{"compound": "BaPtGaSn2", "space_group": "Imm2", "method": "MACE-MPA-0 (machine-learned potential)", "remark": "without LO-TO splitting", "highest phonon wavenumber at q = 0 (without LO–TO splitting) [cm^-1]": 161}